1. uncoated rutile-phase SnO$_2$(110), ordered monolayer of the thiol C12H23F3S (R-SH → RS* + H*, R = 12,12,12-trifluorododecyl, H* on a surface anion): optB88-vdW on rev-vdW-DF2 geometries (remark: this kind of calculation missed its lab check; sensitive to the slab's thickness) packing density with the lowest energy per molecule among 2.33, 3.11 and 4.66 2.33 molecules/nm²
2. bare Au(111) substrate, ordered monolayer of the alcohol C4H10O (R-OH → RO* + ½ H2, R = butyl), Γ = 5.49 molecules nm⁻², 2/cell: rev-vdW-DF2 (remark: this kind of calculation missed its lab check; such changes were mostly too negative; without the herringbone reconstruction) work function change upon coating -0.73 eV
3. H interstitial near the interface between HfO$_2$/SiO$_2$ and Si$_{0.75}$Ge$_{0.25}$(001) strained to Si, 1.4 Å deep in a-SiO$_2$ from interface 1 (top (001) surface of Si$_{0.75}$Ge$_{0.25}$), bonded to 2 Si at q = +1, to 1 Si at q = -1: HSE06 (remark: one site in one model; its depth differs with its charge) total spin moment in charge state +1 0.00 μ_B, shortest bond length of the H atom, to Si, charge state +1 1.578 angstrom, intrinsic atomic orbital (IAO) partial charge of H in charge state +1 -0.17 e
4. cubic ordered Ga$_{0.25}$Al$_{0.75}$P (space group P$\bar{4}$3m, #215), Si$_{\mathrm{P}}$ center, atomically ordered alloy: HSE06 closest silicon–aluminum distance, charge state +1 2.45 angstrom, silicon displacement from the lattice site in the +1 charge state 0.06 angstrom, closest silicon–gallium distance, charge state 0 2.37 angstrom, silicon displacement from the lattice site in the 0 charge state 0.10 angstrom
5. dissociation of adsorbed Si$_3$H$_8$ into adsorbed SiH$_3$SiH$_2$SiH$_2$ and adsorbed H on the Si-terminated (011) surface of PtSi (b < a < c setting) precovered with 15.8 Si per nm², simulation cell of 1.58 nm² in the surface plane: harmonic transition-state theory on RPBE//rev-vdW-DF2 (remark: the search may have missed a lower arrangement of the layer; the reactant is unbound in this method, so this means little) log10(k$_f$/s⁻¹) at 200 °C 4.2, log10(k$_f$/s⁻¹) at 300 °C 5.5, log10(k$_f$/s⁻¹) at 400 °C 6.4
6. otherwise H-terminated Ge(001)-(2×1), reaction SiH3CH3(g) → SiH2CH3* + H* (dissociative adsorption; SiH2CH3 goes to the Ge atom and H to the Sn atom) at the two atoms of one dimer (bare Ge and bare Sn), 2.56 nm² slab cell: rev-vdW-DF2//r²SCAN+rVV10 (remark: not checked against measurements) reactant adsorption energy (negative if bound) -0.42 eV, reaction energy from separated reactants to product -1.01 eV
7. amorphous SiO$_2$ surface with a coverage of 4.1 OH/nm², etch step (*O)3SiF + Cl2(g) → (*O)2SiClF + *OCl (Cl2 breaking the Si-O back bond), cleavage of the 1.63 Å bond of the Si initially coordinated by F at 1.59 Å and O at 1.60, 1.63 and 1.63 Å, cell area 1.45 nm²: transition-state theory on rev-vdW-DF2//r²SCAN+rVV10 (remark: r2SCAN+rVV10 missed its lab check on barriers; a lower path may exist; a spin crossing wasn't calculated; its electronic state is in doubt; one patch of a glass that a learned potential made; one site of one small amorphous model; the reference surface relaxed to a lower form; the surface is metastable, as it has a lower form) log₁₀ of the barrier-crossing rate (s⁻¹ per free site) from the gas phase at 25 °C and 1 Torr -40.5, log₁₀ of the barrier-crossing rate (s⁻¹ per free site) from the gas phase at 250 °C and 1 Torr -21.8, log₁₀ of the barrier-crossing rate (s⁻¹ per free site) from the gas phase at 600 °C and 1 Torr -11.7, log base 10 of the per-second reaction rate constant of the adsorbed species at 25 °C -37.3, log base 10 of the per-second reaction rate constant of the adsorbed species at 250 °C -15.8, log base 10 of the per-second reaction rate constant of the adsorbed species at 600 °C -4.4
8. bare Ag(111) substrate, ordered monolayer of the phosphonic acid C2H7O3P (R-PO(OH)2 → RPO3H* + ½ H2, R = ethyl), Γ = 3.97 molecules nm⁻², 2/cell: BEEF-vdW on rev-vdW-DF2 geometries (remark: this kind of calculation missed its lab check; such changes were mostly too negative) work function change upon coating -0.43 eV
9. ordered Hf$_{0.5}$Zr$_{0.5}$O$_2$ (space group Pc, #7), Ti$_{\mathrm{Hf}}$-Mg$_{\mathrm{Hf}}$ associate, polar orthorhombic phase, Hf and Zr in alternate (001) planes, charge -1, spin 1/2, about C1 symmetry, nucleus: Ti with 7 O at 1.78 to 2.57 Å, part of the defect, 3.8 Å from the atom with the most spin: HSE06 (remark: transition-metal guests' couplings missed their lab check; this charge is never the stable one) principal value of A(⁴⁷Ti) with the smallest magnitude 0.04 MHz, intermediate-magnitude principal value of the ⁴⁷Ti hyperfine tensor 0.18 MHz, ⁴⁷Ti principal hyperfine coupling constant (largest in magnitude) 0.32 MHz, core spin-polarisation contribution to the ⁴⁷Ti Fermi contact term -0.04 MHz
10. the reaction HCOOH* + Br* → HCOO* + HBr* on Mo(111): harmonic transition-state theory on optB88-vdW//rev-vdW-DF2 (remark: the same calculation in rev-vdW-DF2 missed its lab check on barriers; the path's real top is probably higher; only an estimate, as no saddle converged) log10 of the forward rate coefficient in s⁻¹ per surface site at 200 °C, for unit coverages of the reactants -1.3, log10 of the forward rate coefficient in s⁻¹ per surface site at 300 °C, for unit coverages of the reactants 1.4, log10 of the forward rate coefficient in s⁻¹ per surface site at 400 °C, for unit coverages of the reactants 3.2, log10 of the reverse rate constant in s⁻¹ at 300 °C, per site at unit coverages 12.5
11. pristine Ir(111) surface, reaction OMe* → H2C=O* + H* (ligand's decomposition on a metal; following MeOH → OMe* + H), 1.02 nm² slab cell: transition-state theory on rev-vdW-DF2//r²SCAN+rVV10 log10(k/s⁻¹) at 100 °C 11.0, log10(k/s⁻¹) at 200 °C 11.3, log10(k/s⁻¹) at 300 °C 11.6, log10(k/s⁻¹) at 400 °C 11.8
12. [Sn(C$_6$H$_5$O$_7$)(OH)$_2$(H$_2$O)]⁻ anion in water, octahedral, singlet, ligand bound by 1 alcohol O and 2 carboxyl O, protonated at carboxyl O; ligand, in any protonation state: citrate: B3LYP-D4/C-PCM with no outer waters d(Sn–O, ligand alcohol) 2.053 angstrom, shortest Sn–ligand bond distance among the carboxyl O donors 2.117 angstrom, d$_{max}$(Sn–O_carboxyl) 2.146 angstrom, tin–hydroxide bond length 2.009 angstrom, bond length R(Sn–OH₂) 2.263 angstrom